Simulation summary

isolated slab with 8 metal-atom layers built from bulk ferroelectric Pca21 ZrO2 in the (111) orientation, c-axis polarization, 4 H2O added to each side of the slab, in-plane cell area 46 Å² by one-shot HSE06 on r2SCAN+rVV10 orbitals and geometries (remark: not checked against measurements; some molecules are loosely bound and turn easily; sensitive to the arrangement of H; the k-mesh can miss a band edge) → ionization energy (IE) of the surface toward which the polarization points 4.24 eV, ionization potential (IP) of the negative polar face 8.46 eV, P+ surface electron affinity 0.83 eV, EA (negative polar face) 5.05 eV, theoretical band gap (counting any surface states) 3.41 eV
4H-SiC in P63mc, interstitial B, 4H polytype, charge +3, atom: B with 4 C at 1.74 Å and 6 Si at 2.30 to 2.31 Å, part of the defect by r2SCAN meta-GGA → B Bader charge q (ground state) 1.72 e
two-atom system of uncharged Ti and Zr in free space, lowest-energy spin-unrestricted solution found by scalar-relativistic r2SCAN → ⟨S²⟩(R = 0.25 Å) 2.01, ⟨S²⟩(R = 0.3 Å) 2.01, ⟨S²⟩(R = 0.35 Å) 6.01, ⟨S²⟩(R = 0.4 Å) 6.01, ⟨S²⟩(R = 0.45 Å) 2.01, ⟨S²⟩(R = 0.5 Å) 0.00
ZrAl in Cmcm, aluminum-on-zirconium antisite defect by RPBE + dilute-defect thermodynamics (remark: not checked against measurements) → effective defect formation energy in the stoichiometric compound at low temperature 1.18 eV
Si3N4 (amorphous), reaction Si-N + HF → Si-F + H-N of one molecule with one Si-N bond, attack on Si bonded to 4 N, cleaving one 1.66 Å bond to N that bridges 2 Si at 113°, site chosen for low product energy by r2SCAN+rVV10 (remark: a learned potential made the glass; the molecule splits at another bond first; the attacked bond doesn't fully break) → zero-point vibrational energy correction to the reaction energy (isolated molecule and bare glass as reactants) 0.11 eV
the transition state in the aqueous oxidation of the Ge-Sn bond of GeH3-SnH3 (a cluster model of GeSn) by H2O2, 3 further explicit waters, etchant at 1 mol/L, one-step oxidation; at this point: Ge-O forms, Sn-O forms, Ge-Sn breaks and O-O breaks by B3LYP-D4/C-PCM → Ge(central)–Sn(leaving) bond length 2.718 Å, magnitude of the unstable-mode frequency 482 cm-1, incipient Ge–O bond length 2.485 Å, angle θ between the incipient bond and the bond to the leaving group (LG) 54 °
hydroxylated wurtzite ZnO(0001), with 5.6 bridging OH per nm², after adsorbing 3.7 HCl per nm², 1.08 nm² cell by r2SCAN+rVV10 (remark: a rebuilt layer, which a real surface needn't reach; the polar slab has an unscreened field) → Bader charge state (average net charge) of newly added H attached to 1 O 0.64 e, average H–O distance for added H with 1 bonded O neighbours 0.997 Å
the reaction ring-C6* → chain-C6* on Mo(321), chain-C6: a chain of bare carbon atoms, ring-C6: a ring of bare carbon atoms by harmonic transition-state theory on optB88-vdW//rev-vdW-DF2 (remark: the same calculation in rev-vdW-DF2 missed its lab check on barriers) → 200 °C forward rate constant, log10(k/s⁻¹) 9.0, 300 °C forward rate constant, log10(k/s⁻¹) 9.7, 400 °C forward rate constant, log10(k/s⁻¹) 10.3, log10 of the reverse rate constant in s⁻¹ at 300 °C -5.1
layered hexagonal (held flat) Al0.67Sc0.33N with La on 16.7% of the cation sites, clamped to the wurtzite phase's (0001) plane at +2% biaxial strain, one quasi-random Al24Sc16La8N48 cell by HSE06 on r2SCAN+rVV10 geometries (remark: this method missed its lab check) → theoretical band gap (counting any defect levels) 2.05 eV
V_O+H complex in a-GaZnO with Ga:Zn = 1:5, mean over 4 sites with 1×Ga + 2×Zn around each by HSE06 hybrid DFT (remark: a learned potential made the glass; not checked against measurements) → ΔE‡ of the lowest-barrier H hop among metals, defect charge +1 1.76 eV
cobalt in P6_3/mmc, (0001) facet, 15.9 Å slab model cut between planes separated by 1.98 Å, positions optimized in a (1×1) cell, cobalt site 1.93 Å deeper than the outermost atom by DFT (PBEsol) → outward displacement from the ideal bulk position 0.02 Å, in-plane displacement from the bulk position 0.00 Å, Bader effective charge Q 0.02 e, d_min(Co-Co) 2.395 Å, site-resolved magnetic moment 1.66 Bohr magnetons
otherwise H-terminated diamond (111) surface, reaction C2H2(g) → C2H2* (addition to dangling bonds; one C atom bonds to each site) at two neighbouring top atoms (bare C and bare C), A = 0.88 nm² per surface cell by ωB97M-V//r2SCAN+rVV10 (remark: not checked against measurements; a structure isn't fully relaxed; its electronic state is in doubt) → precursor-state adsorption energy before reaction (negative = bound) -0.22 eV, reaction energy with the separated reactants as the zero of energy, to the product -4.77 eV